Compound	Symmetry	System	Method	Remark	Result
L21 Ni<sub>2</sub>TaAl	-	(100) slab, terminated by a half-occupied layer of Ni over TaAl	DFT (r2SCAN)	-	perpendicular relaxation of the outermost nickel atoms away from the slab's central plane -0.22 Å
Sn4 Te5	No. 164	(01-11) slab, terminated by a half-occupied layer of Te over Te and Sn	r2SCAN+rVV10	-	work function 4.6 eV
Ni3 Sn1	No. 59	(010) slab, terminated by 2 Ni over NiSn	DFT (r2SCAN)	-	work function 4.4 eV
bismuth orthoarsenate	No. 14	As self-interstitial (As<sub>i</sub>)	r2SCAN with HSE06 band edges	-	(5+/3+) charge transition level above the VBM 1.58 eV; (5+/3+) charge transition level below the CBM 3.24 eV; (3+/+) charge transition level above the VBM 2.94 eV; (3+/+) charge transition level below the CBM 1.88 eV; (+/0) charge transition level above the VBM 3.01 eV; (+/0) charge transition level below the CBM 1.81 eV
Ba2SrWO6	R-3	self-trapped electron	DFT (r2SCAN)	-	self-trapping energy 0.29 eV; E<sub>c</sub> − E<sub>t</sub> 1.21 eV; energy cost of the lattice distortion 0.92 eV
In1 N2 Zr3	No. 194	(10-11) slab, terminated by In (out of InZrN) over Zr, ZrN (out of InZrN), Zr, N, InN (out of InZrN) and Zr	DFT (r2SCAN)	-	work function 3.5 eV
diamond cubic elemental silicon	No. 227	complex of a substitutional S atom and a substitutional Au atom (SSi–AuSi)	DFT (r2SCAN)	at or just beyond a band edge in HSE06	(2+/+) charge transition level above the VBM -0.12 eV
As1 Ga1 S1 Zn1	No. 160	vacant S site (VS)	r2SCAN with HSE06 band edges	further charges may be stable	spectral width of the emission at T = 300 K (e⁻ capture, initial q = +2) 0.45 eV
Pt1 Sb2 Zr6	No. 189	(11-20) slab, terminated by 2 Zr over PtSb<sub>2</sub>	DFT (r2SCAN)	-	work function 3.2 eV
CuAlTeS	Cc	Ho on Cu's site	r2SCAN with HSE06 band edges	4f levels left out	(2+/+) charge transition level above the VBM 1.16 eV; (2+/+) charge transition level below the CBM 1.33 eV; (+/0) charge transition level above the VBM 1.43 eV; (+/0) charge transition level below the CBM 1.05 eV; (0/2−) charge transition level above the VBM 2.30 eV; (0/2−) charge transition level below the CBM 0.18 eV
titanium trialuminide	No. 139	dilute solid solution of cobalt	DFT (r2SCAN)	it replaces Al	enthalpy of solution at saturation 0.66 eV; volume change -5.1 Å³ per solute atom; magnetic moment m of the solute 1.6 Bohr magnetons
CoAl3	Pnma	(100) surface, ending in Al over Co	DFT (r2SCAN)	-	scalar surface stress ½ Tr f (positive if tensile) 1.7 N/m
Au1 Mn3 N1	No. 221	(111) slab, terminated by a half-occupied layer of N over Mn<sub>3</sub>Au	DFT (r2SCAN)	-	specific surface energy 1.9 J m-2
Al1 In2 P3	No. 119	-	DFT (r2SCAN)	-	d<sub>NN</sub>(Al–P) 2.40 Å; d<sub>NN</sub>(In–P) 2.54 Å
Ba2 Ga2 Mg1 P4	No. 12	Zn substitutional on Ga (ZnGa), growth conditions giving the lowest defect formation energy	r2SCAN with HSE06 band edges	-	ΔE<sub>f</sub>(q = +1) with the Fermi energy at the VBM -0.54 eV; ΔE<sub>f</sub>(q = -1) with the Fermi energy at the VBM 0.55 eV
A-type Y2O3	P-3m1	La on Y's site	r2SCAN with HSE06 band edges	-	number of unpaired spins in charge state +1 1; number of unpaired spins in charge state 0 0.00; number of unpaired spins in charge state -1 1; number of unpaired spins in charge state -2 0.00